Calculated properties

Compound  Functional  Remark  Result
WSi2/ZnS(110) contact  r²SCAN with HSE06 band edges  this method failed a lab check: a barrier's change between two contacts on one III–V crystal; this method failed a lab check: a barrier's change between two nitrides or other such compounds on Si or Ge  Schottky barrier to the conduction band 1.47 eV; Schottky barrier to the valence band 1.88 eV
Ti2AlN(10-10)/SrNiF6(11-20) interface  r²SCAN+rVV10  this method failed a lab check: work of separation  work of separation (WoS) 3.76 J/m²
monolayer SnO/In(001)  r²SCAN+rVV10  -  ideal work of separation (unrelaxed) 0.352 J/m²; interface distance d 3.183 Å; contact work function 4.048 eV; VL shift on addition of the two-dimensional layer -0.222 eV
YZn(110)/PbTe(100) interface  r²SCAN+rVV10  this method failed a lab check: work of separation  work of separation (WoS) 1.51 J/m²